Simulation summary

crystal & symmetry & method & remark & result \\
\hline
Dy$_{5}$InGe$_{2}$ & I4/mcm & r2SCAN meta-GGA & 4f moments left out; the magnetic order is undecided & maximum local magnetic moment 0.05 Bohr magnetons; magnetization 0.04 T; unsigned degree of spin polarisation at E$_{F}$ 2 % \\
LaCrOS$_{2}$ & Pnma & r2SCAN+rVV10 & - & maximum local magnetic moment 2.41 Bohr magnetons; magnetization 0.40 T; energy gain of the FM state over the most stable alternative spin configuration 1 meV per magnetic atom \\
Sr$_{5}$Fe$_{5}$O$_{14}$ & Pmmm & r2SCAN meta-GGA & the magnetic order is undecided & maximum local magnetic moment 3.39 Bohr magnetons; magnetization 0.00 T; unsigned degree of spin polarisation at E$_{F}$ 0.00 %; energy gain of the FM state over the most stable alternative spin configuration -32 meV per magnetic atom \\
UFeB$_{4}$ & Pbam & r2SCAN+rVV10 & - & maximum local magnetic moment 1.33 Bohr magnetons; magnetization 0.56 T; unsigned degree of spin polarisation at E$_{F}$ 58 %; energy gain of the FM state over the most stable alternative spin configuration 11 meV per magnetic atom \\